Simulation summary

formula & space group & method & surface energy [J/m2] \\
\hline
orthorhombic BWO (1 1 1) surface & Pca2$_1$ & r2SCAN & 0.7 \\
Sn$_2$GaNb$_5$ (4 1 1) surface & I4/mcm & r2SCAN & 2.0 \\